Q: What does rev-vdW-DF2 give for the reaction CH3N(CH3)CH2CH2N* → CH3N(CH2)CH2CH2N* + H* on Al-terminated Ni2Al3(10-11) (remark: this method missed its lab check)?
A: The forward barrier Ea,fwd, referenced to the adsorbed reactant is 1.38 eV.

Task: estimate the r2SCAN+rVV10//rev-vdW-DF2 result for dissociation of adsorbed SiBr₂I into SiBr₂* and I* on Si-terminated Mo₅Si₃(110) (remark: the same calculation in rev-vdW-DF2 missed its lab check; further bonds break past the saddle).
Answer: forward barrier Ea,fwd, referenced to the adsorbed reactant 0.19 eV

Task: estimate the r2SCAN+rVV10//rev-vdW-DF2 result for the reaction O2* → 2 O* on Ru(0001) precovered with 3.1 Me-amd per nm² (1.59 nm² cell, Me-amd: N,N'-dimethylacetamidinate) (remark: the same calculation in rev-vdW-DF2 missed its lab check on clean surfaces' barriers).
Answer: forward barrier Ea,fwd, referenced to the adsorbed reactant 0.13 eV and transition-state energy relative to the separately adsorbed products 3.82 eV

Task: estimate the optB88-vdW//rev-vdW-DF2 result for dissociation of adsorbed cyclo[C(CH₃)N(CH₃)SiH₂N(CH₃)] into adsorbed cyclo[C(CH₃)N(CH₃)SiHN(CH₃)] and adsorbed H on the Ni/Si-terminated NiSi(010) slab (axis convention b < a < c) (remark: the same calculation in rev-vdW-DF2 missed its lab check).
Answer: forward barrier Ea,fwd, referenced to the adsorbed reactant 0.30 eV

Q: What does optB88-vdW//rev-vdW-DF2 give for the elementary step *CH₃Br → *CH₃ + *Br over Sc/Si-terminated ScSi(010) (lattice parameters ordered c < a < b) (remark: the same calculation in rev-vdW-DF2 missed its lab check)?
A: The forward barrier Ea,fwd, referenced to the adsorbed reactant is 0.05 eV and the TS energy vs. gas-phase reactant is -0.73 eV.

Task: estimate the rev-vdW-DF2 result for the reaction TiCpCl2* → TiCpCl* + Cl* on Si/Ti-terminated C54-TiSi2(131) (axes a < b < c) (remark: this method missed its lab check).
Answer: forward barrier Ea,fwd, referenced to the adsorbed reactant 0.58 eV

Task: estimate the RPBE//rev-vdW-DF2 result for the reaction Al(CH3)3* → Al(CH3)2* + CH3* on Al-terminated Al3Ta(110) precovered with 3.6 N(CH3)2 per nm² (1.4 nm² cell) (remark: it may split as it lands; the saddle has no imaginary mode on a rigid slab; the layer rearranges into a higher form than its reference, and a lower one may exist; the barrier may be too low, as DFT didn't follow the whole path; the saddle is mainly another motion than the bond's breaking; the reactant is unbound in this method, so this means little).
Answer: forward barrier Ea,fwd, referenced to the adsorbed reactant 1.53 eV

Task: estimate the r2SCAN+rVV10//rev-vdW-DF2 result for the reaction AlCl3* → AlCl2* + Cl* on Al/Sc-terminated Al3Sc(111) precovered with 7.7 Br per nm² (1.16 nm² cell) (remark: the same calculation in rev-vdW-DF2 missed its lab check on clean surfaces' barriers; the saddle has no imaginary mode on a rigid slab).
Answer: forward barrier Ea,fwd, referenced to the adsorbed reactant 1.15 eV and TS energy vs. gas-phase reactant 0.46 eV